Simulation summary

With hybrid DFT (HSE06), we obtain for Bi on the Si site in β-silicon nitride (charge -2, spin 1/2, about Cs symmetry, nucleus: Si with 4 N at 1.67 to 1.77 Å, 2.92 Å from the atom with the most spin, mean of 2 alike) (remark: the isotropic part lacks core polarization) a smallest-magnitude principal value of the ²⁹Si hyperfine tensor of -9.69 MHz, a ²⁹Si hyperfine parameter A_2 (principal values ordered by magnitude) of -10.3 MHz and a silicon-29 hyperfine interaction along the principal axis of strongest coupling of -12.2 MHz.
Calculations on Be on the C site in 4H-silicon carbide (4H polytype, charge -1, spin 1/2, on the quasi-cubic site of C, about Cs symmetry, nucleus: Si with 3 C at 1.88 to 1.92 Å and 1 Be at 2.02 Å, 2.02 Å from the atom with the most spin, mean of 2 alike) with hybrid DFT (HSE06) (remark: the isotropic part lacks core polarization) yield a smallest-magnitude principal value of the ²⁹Si hyperfine tensor of -127 MHz, a ²⁹Si hyperfine parameter A_2 (principal values ordered by magnitude) of -130 MHz and a silicon-29 hyperfine interaction along the principal axis of strongest coupling of -217 MHz.
Calculations on Ni on the Si site in Si2N2O (disilicon dinitride oxide) (Cmc2_1, #36) (charge -2, spin 1, about C1 symmetry, nucleus: Si with 1 O at 1.65 Å and 3 N at 1.65 to 1.75 Å, 3.04 Å from the atom with the most spin) with hybrid DFT (HSE06) (remark: the isotropic part lacks core polarization) yield a smallest-magnitude principal value of the ²⁹Si hyperfine tensor of 1.26 MHz, a ²⁹Si hyperfine parameter A_2 (principal values ordered by magnitude) of 1.90 MHz and a silicon-29 hyperfine interaction along the principal axis of strongest coupling of 2.83 MHz.
Calculations on Au on Si's site next to In on Si's site in diamond cubic Si (Fd-3m) (charge 0, spin 1, about C3v symmetry, nucleus: Si with 3 Si at 2.34 to 2.36 Å and 1 Au at 2.40 Å, 2.4 Å from the atom with the most spin, mean of 3 alike) with hybrid DFT (HSE06) (remark: the ground state is unsure; the isotropic part lacks core polarization) yield a smallest-magnitude principal value of the ²⁹Si hyperfine tensor of -21.5 MHz, a ²⁹Si hyperfine parameter A_2 (principal values ordered by magnitude) of -21.9 MHz and a silicon-29 hyperfine interaction along the principal axis of strongest coupling of -67.0 MHz.
With hybrid DFT (HSE06), we obtain for Cr on the Si site in zincblende Si0.5Ge0.5 (an ordered alloy, charge -1, spin 3/2, about C3v symmetry, nucleus: Si with 4 Ge at 2.37 to 2.40 Å, 4.07 Å from the atom with the most spin, mean of 3 alike) (remark: may be spin-contaminated; the isotropic part lacks core polarization) a smallest-magnitude principal value of the ²⁹Si hyperfine tensor of -11.5 MHz, a ²⁹Si hyperfine parameter A_2 (principal values ordered by magnitude) of -11.6 MHz and a silicon-29 hyperfine interaction along the principal axis of strongest coupling of -13.9 MHz.
With hybrid DFT (HSE06), we obtain for Nb on the Zr site next to Si on the Zr site in monoclinic zirconium dioxide (charge 0, spin 1/2, about C1 symmetry, nucleus: Si with 4 O at 1.64 to 1.72 Å, part of the defect, 3.8 Å from the atom with the most spin) (remark: the isotropic part lacks core polarization) a smallest-magnitude principal value of the ²⁹Si hyperfine tensor of -2.84 MHz, a ²⁹Si hyperfine parameter A_2 (principal values ordered by magnitude) of -3.01 MHz and a silicon-29 hyperfine interaction along the principal axis of strongest coupling of -4.11 MHz.